Computed values

Ta$_{2}$PtSe$_{4}$S$_{2}$ (space group C2/m)
functional: r2SCAN+rVV10
n(Pt 5d) per atom summed over filled states: 8.7
platinum 5d band centre (filled states only, Fermi level at zero): -3.39 eV
n(Ta 5d) per atom summed over filled states: 3.7
n(Se 4p) per atom summed over filled states: 4.3
selenium 4p band centre (filled states only, Fermi level at zero): -3.53 eV
n(S 3p) per atom summed over filled states: 4.5